Within B3LYP, Zn8Be8Ge15WN32 (space group P-4) is found to have a volume of 10.6 Å³/atom. LiCd2AlTe4 (space group I-42m) was studied in r²SCAN+rVV10, where its formation energy equals -0.67 eV per atom. Li8Ga2As2S3 (space group P-3m1) was studied in HSE06, where its calculated E_gap equals 1.72 eV. Zr6RuO (space group P-1) was studied in r2SCAN, where its formation energy equals -0.89 eV per atom.